Computed values

r2SCAN+rVV10 predicts that the reaction SiPh(OMe)3 → C9H13O3Si* + H* (by C-H scission, with the H going to the surface's N; SiPh(OMe)3 = trimethoxy(phenyl)silane) on clean TiN(100) surface (simulation cell cross-section 1.16 nm²) (remark: not checked against measurements) has an energy change of reaction from isolated reactants to adsorbed products of -1.34 eV. transition-state theory on r2SCAN+rVV10 gives the reaction [C5H6O2]H* + Ru(dmpd)2 → [C5H6O2]Ru(dmpd)* + Hdmpd (Ru(dmpd)2 = bis(2,4-dimethylpentadienyl)ruthenium) at a full inhibitor layer of acetylacetone (enol) (bound by Hacac → C5H7O2* + ½ H2; 2.5 per nm²) on clean (0001) surface of ruthenium (surface cell area 1.57 nm², p = 10 Pa) (remark: not checked against measurements; with estimated vibrations) a log10 of net reaction events per site per second at 150 °C, disregarding competing reactions of -16.6, a log10 of net reaction events per site per second at 250 °C, disregarding competing reactions of -14.0 and a log10 of net reaction events per site per second at 350 °C, disregarding competing reactions of -12.2. optB88-vdW//rev-vdW-DF2 gives the decomposition of surface-bound BHF to surface-bound BH and fluorine adatom on Mo(111) (remark: the same calculation in rev-vdW-DF2 missed its lab check) an activation barrier relative to the adsorbed reactant of 0.35 eV. r2SCAN+rVV10 predicts that the reaction Ta(NMe2)5 → Ta(NMe2)4* + NMe2* (Ta(NMe2)5 = pentakis(dimethylamido)tantalum) at a full inhibitor layer of aniline (bound by aniline → C6H6N* + ½ H2; 2.0 per nm²) on clean (110) surface of tungsten (simulation cell cross-section 1.48 nm²) (remark: not checked against measurements; a product has no bond to the surface, and might desorb) has an energy change of reaction from isolated reactants to adsorbed products of -0.70 eV. HISS predicts that N on O's site in amorphous In-Ga-Zn oxide (In:Ga:Zn = 2:1:1) (at an O site originally bonded to Ga at 1.86 Å, Ga at 1.88 Å, Zn at 2.10 Å, In at 2.14 Å, Fermi level at the conduction band minimum, against ½N2 and ½O2) (remark: a learned potential made the glass; not checked against measurements, and a related check on crystals missed; one site in one model) has an E_form, charge state +1 of 6.12 eV and an E_form, charge state -1 of 3.24 eV. ωB97M-V/SMD//B3LYP-D4 predicts that Si-Ge bond breaking by OH⁻(aq) in SiGe modeled as a SiHF2-GeH3 cluster (associative attack at 1 molar etchant, with 3 more water molecules included explicitly) (remark: this method missed its lab check) has a reactant-complex free energy at 25 °C, referenced to the free reactants of 34.2 kJ mol⁻¹, a Gibbs free energy of the first intermediate (adduct) relative to the separated reactants at 25 °C of -58.0 kJ mol⁻¹, a G_rel(TS2) at 25 °C (Si–Ge bond rupture, isolated reactants = 0) of -29.7 kJ mol⁻¹, a relative Gibbs energy ΔG of INT2 (bond cleaved, incoming group bound to the central atom, 25 °C, separated reactants as zero) of -49.3 kJ mol⁻¹, a ΔG(separated reactants → H-transfer TS3) at 25 °C of -47.3 kJ mol⁻¹ and a free energy of the product complex with respect to the isolated reactants at 25 °C of -159.3 kJ mol⁻¹. HSE06-D3(BJ)//r2SCAN+rVV10 gives the reaction O-H* + SiMe3(NC4H8) → O-SiMe3* + pyrrolidine (first ligand exchange) on hydroxylated α-Al2O3(0001), with 15.3 bridging OH per nm² (1.37 nm² cell) (remark: r2SCAN+rVV10 missed its lab check on barriers) an activation barrier from the adsorbed state of 2.04 eV, an apparent barrier referenced to separated reactants of 1.05 eV, a reverse barrier from the adsorbed products of 2.13 eV and an effective energy barrier including the desorption step (largest climb from any state to any later state) of 2.04 eV. ωB97M-V//ωB97X-D3(BJ) gives the breakup of the free negative ion WF2Cl2⁻ into WF2Cl⁻ and Cl fragments (remark: not checked against measurements) a 0 K dissociation energy of 5.00 eV. LAK on r2SCAN geometries predicts that an O atom (bonded to 2 In and 2 Zn at 2.06 to 2.41 Å) in a-In-Zn-O (cation ratio In:Zn = 1:1) (pristine, quenched model 1) (remark: such values missed their lab check; a learned potential made the glass) has a ¹⁷O C_Q of -1.39 MHz. RPBE predicts that MoSi2 [I4/mmm, no. 139] (C11b phase) has a length of lattice vector a of 3.230 angstrom and a cell length c of 7.899 angstrom. When MoSi2 (I4/mmm) is measured, a = 3.208, c = 7.9 Å (C11b (MoSi2 type)). ωB97M-V//ωB97X-D3(BJ) gives gaseous Si(iBu)F2 (name: difluoro(isobutyl)silicon) (remark: not checked against measurements) a first vertical ionization energy of 8.30 eV, an adiabatic IE of 6.89 eV, an electron affinity (vertical) of 1.01 eV and a vertical detachment energy of the anion of 2.29 eV. r2SCAN+rVV10 on rev-vdW-DF2 geometries predicts that an ordered monolayer of the amine C10H6F17N (R-NH2 → RNH2*, R = 1H,1H,2H,2H-perfluorodecyl) on bare anatase TiO2(101) (remark: not checked against measurements; a small difference, which magnifies errors) has an energy change per molecule added on taking the packing density from 2.07 to 2.58 per nm² (negative if energy is released) of -2.2 eV and an energy change per molecule added on taking the packing density from 2.58 to 3.45 per nm² (negative if energy is released) of -1.7 eV. PBE0-D3(BJ) predicts that the gas-phase reaction BCl2I → BClI + Cl (remark: not checked against measurements) has an enthalpy of bond dissociation at 298 K of 481.5 kJ mol⁻¹ and a ΔrS(298 K, 1 bar) of 142 J/(mol K). ωB97M-V//ωB97X-D3(BJ) gives the protonolysis reaction SiH3N(CH3)2(g) + HI(g) → SiH3I(g) + HN(CH3)2(g) a transmission coefficient κ (Eckart tunneling, highest TS, 100 °C) of 1, a transmission coefficient κ (Eckart tunneling, highest TS, 200 °C) of 1, a transmission coefficient κ (Eckart tunneling, highest TS, 300 °C) of 1 and a transmission coefficient κ (Eckart tunneling, highest TS, 400 °C) of 1. transition-state theory on rev-vdW-DF2//r2SCAN+rVV10 predicts that the reaction SiH2* → SiH* + H* (decomposition of an adsorbed fragment; the group's H moves to a surface Ge atom that is bonded to its site) bridging neighbouring atoms of two dimers in one row (Ge and Ge) on clean Ge(001)-(2×1) apart from the reaction site (periodic surface cell, 2.56 nm²) (remark: r2SCAN+rVV10 missed its lab check on barriers) has a log₁₀ of the first-order rate constant for barrier crossing at 300 °C, in s⁻¹ of 4.4, a log₁₀ of the first-order rate constant for barrier crossing at 400 °C, in s⁻¹ of 5.7 and a log₁₀ of the first-order rate constant for barrier crossing at 500 °C, in s⁻¹ of 6.7. transition-state theory on HSE06-D3(BJ)//r2SCAN+rVV10 with a ωB97M-V cluster correction predicts that the reaction NH3(g) → NH2* + H* (dissociative adsorption) at the two atoms of the upper terrace's last dimer (bare Si and bare Si) on otherwise H-terminated Si(001)-(2×1) with rebonded SB steps (periodic surface cell, 4.73 nm²) (remark: r2SCAN+rVV10 missed its lab check on barriers) has a log10 of the surface reaction rate constant in s⁻¹, starting from the adsorbed state, at 1000 °C of 9.9. r2SCAN+rVV10 predicts that a wurtzite ZnO (11-20) slab model (space group P63mc, 10 cation layers, no substrate) (surface loading of 4 H2O for every 29 Å² of each face) (remark: not checked against measurements) has a mean QTAIM charge of surface H2O with 1 nearest-neighbour cation of -0.01 e. rev-vdW-DF2 gives the Si-precovered (2.6 adatoms/nm²) mixed Ni/Si termination of NiSi(111) with one Cl adatom added (cell cross-section 1.16 nm^2) a d_min(Cl–Si), adsorbate Cl to surface Si of 2.10 angstrom. r2SCAN+rVV10 predicts that the reaction O-H* + Si2H6 → O-SiH3* + SiH4 on NH2/OH/NH-terminated amorphous Si2N2O (1.7, 3.4 and 3.4 groups/nm², respectively) (simulation cell cross-section 1.18 nm²) (remark: one patch of a glass that a learned potential made; the slab has a lower form) has a Bader net atomic charge of the reacting O at the saddle point of -1.57 e and a Bader net atomic charge of the reacting H at the saddle point of 0.53 e. PBEsol gives In,Ta-codoped polar orthorhombic ZrO2 (Pca2₁) with 3.12% In and 3.12% Ta on the cation sites (0 GPa, one Zr30InTaO64 quasirandom supercell, spatially uniform +P to −P switching, cross-plane oxygen motion through Pbcm) (remark: not checked against measurements) a ΔE_sw (switching barrier) of 135.1 meV per formula unit, a ΔE between final and initial polarization states, E_final − E_initial, with dopants kept on their original sites of -0.2 meV per formula unit and a half the switched polarization along c of 66.6 μC/cm². harmonic transition-state theory on r2SCAN+rVV10//rev-vdW-DF2 gives CH3CC(a) → CH2CC(a) + H(a) on CoSi(100)-Co/Si (remark: the same calculation in rev-vdW-DF2 missed its lab check on barriers; the slab's lower magnetic state isn't used) a log10 of the rate constant of the forward reaction in s⁻¹ at 200 °C of 5.0, a log10 of the rate constant of the forward reaction in s⁻¹ at 300 °C of 6.3, a log10 of the rate constant of the forward reaction in s⁻¹ at 400 °C of 7.2 and a log10 of the reverse rate constant in s⁻¹ at 300 °C, per site at unit coverages of 9.5. HSE06 gives B on Si's site next to a vacancy of Ge in zinc-blende SiGe [F-43m] (an ordered alloy, net spin 0 μB at charge -1 and 1 μB at charge -2) (remark: the same atoms are lower as another defect; the spin is unsure; the pair isn't bound at some charges; other motions may carry the capture; the carrier changes its orbital on the way; such barriers missed their lab check, and real ones can be far lower) a non-radiative hole-capture barrier by Marcus theory, starting from charge state -2 of 0.87 eV. optB88-vdW on rev-vdW-DF2 geometries predicts that an ordered monolayer of the alkyne C8H6 (R-C≡CH → RCC* + ½ H2, R = phenyl) on bare Cu(111) (4.55 molecules per nm², 2 per cell) (remark: not checked against measurements) has a per-molecule reaction energy ΔE_r (from the uncoated surface and gaseous reactant, ΔE_r < 0 favorable) of -1.15 eV. r2SCAN+rVV10 predicts that ZnEt2 adsorbed on hydroxylated bixbyite In2O3(111), with 3.4 bridging OH per nm² (molecularly adsorbed at 0.56 per nm²) (remark: at best metastable, as a reacted form is lower in r2SCAN+rVV10; a bond of the surface opens) has an E_def(surface) of 0.60 eV, an adsorbate preparation energy of 0.92 eV, an interaction energy of the strained adsorbate and surface in the distortion/interaction analysis of -2.73 eV and a non-local van der Waals contribution to the adsorption energy of -0.56 eV. ωB97M-V//PBE0-D3(BJ) gives the gas-phase reaction [Ca(OiPr)2]2 → 2 Ca(OiPr)2 (remark: not checked against measurements) a dissociation enthalpy at 298 K of 250.8 kJ mol⁻¹, a reaction Gibbs free energy at 298 K and 1 bar of 179 kJ mol⁻¹, a reaction Gibbs free energy at 500 K and 1 bar of 128 kJ mol⁻¹ and a reaction Gibbs free energy at 700 K and 1 bar of 77 kJ mol⁻¹. HISS predicts that a Nb_Hf center in monoclinic HfO2 [P21/c, no. 14] (N↑ − N↓ equivalent to 1 μB at q = 0 and 2 μB at q = -1) (remark: such values missed their lab check) has a relaxation energy in charge state 0, from the equilibrium geometry of charge state -1 of 1.01 eV, an electron–phonon coupling strength (Huang–Rhys factor) in charge state 0, from the geometry of charge state -1 of 17, an effective phonon energy ħΩ in charge state 0, along the 0/-1 configuration coordinate of 55 meV, a relaxation energy in charge state -1, from the equilibrium geometry of charge state 0 of 1.01 eV, an electron–phonon coupling strength (Huang–Rhys factor) in charge state -1, from the geometry of charge state 0 of 17 and an effective phonon energy ħΩ in charge state -1, along the 0/-1 configuration coordinate of 53 meV. r2SCAN predicts that an O atom (bonded to 1 In, 1 Ga and 1 Zn; 3.54 Å from the defect) at an O vacancy holding one H (charge -1; as H on metal; the missing O was bonded to 2 In and 2 Zn; nearest metals Zn at 2.1 Å, In at 2.2 Å, In at 2.3 Å, Zn at 2.3 Å and Ga at 3.4 Å) in amorphous InGaZnO4 with a low mass density of 5.24 g cm⁻³ (remark: such values missed their lab check; a learned potential made the glass; it may ionize in a larger cell; metals trap two of the electrons, and in HSE06 such forms are almost never as stable as charge +1) has a ¹⁷O C_Q of 5.58 MHz and an electric field gradient asymmetry parameter of 0.35. r2SCAN predicts that an unsupported nanowire of diameter 0.93 nm with its axis along [111], made of ScAl3 [Pm-3m, no. 221] (Al21Sc7 per period, 28 atoms in total) (remark: not checked against measurements; magnetic here, unlike the bulk, perhaps spuriously) has an excess energy with respect to bulk at 0 K of 0.777 eV/atom and an excess energy normalized by the nominal surface area at 0 K of 1.69 J m-2. r2SCAN-D4/SMD//B3LYP-D4 gives the aqueous cleavage of the Sn-O bond of Sn(CH3)(OH)2-OSn(OH)2CH3 (a cluster model of a tin-oxo resist) by F⁻ (microsolvated by 3 extra waters, 1 mol/L etchant, metal binds the entering ligand first) (remark: this method missed its lab check; includes the metal's uptake of water; the metal may hold too few waters; forms with a further bridge, which can be much lower, were left out) a reactant-complex free energy at 25 °C, referenced to the free reactants of 6.4 kJ mol⁻¹, a relative Gibbs energy ΔG of the intermediate (bond uncleaved, incoming non-water group bound to the metal, 25 °C, separated reactants as zero) of -40.4 kJ mol⁻¹, a G_rel(TS2) at 25 °C (Sn–O bond rupture, isolated reactants = 0) of -5.2 kJ mol⁻¹ and a free energy of the product complex with respect to the isolated reactants at 25 °C of -12.1 kJ mol⁻¹. HSE06 + Boltzmann transport with a constant mean free path gives Mo2TaB2 [P4/mbm, no. 127] (geometry optimized at the r²SCAN level) (remark: the same calculation in r2SCAN missed its lab check) a Hall carrier concentration n_H at 295 K (from the magnitude of the mean R_H) of 2.90 ×10²² cm⁻³ and a Hall mobility per nanometre of carrier mean free path (T = 295 K) of 2.02 cm²/(V s). r2SCAN+rVV10 predicts that a free-standing (001) film of 6 cation layers cut from tetragonal (P42/nmc) ZrO2 (indexed on a 3.6 × 3.6 × 5.2 Å cell, with 3 H2O taken up on each face per 26 Å² cell) (remark: not checked against measurements; the film left that phase as it relaxed, and what it became depends on the search) has a surface excess energy per unit area relative to the parent crystal and gaseous H2O at 0 K, averaged over both sides of -0.545 J m-2 and an energy measured from the monoclinic (P21/c) bulk and a reservoir of free H2O at 0 K of -85.7 meV per cation. a collision-limit estimate on ωB97M(2)//PBE0-D3(BJ) predicts that the gas-phase reaction ZnCl(O2CH) → ZnCl + O2CH (remark: not checked against measurements) has a log₁₀ of the upper-bound high-pressure-limit rate coefficient in s⁻¹ at 200 °C of -29.3, a log₁₀ of the upper-bound high-pressure-limit rate coefficient in s⁻¹ at 300 °C of -21.0 and a log₁₀ of the upper-bound high-pressure-limit rate coefficient in s⁻¹ at 400 °C of -15.1.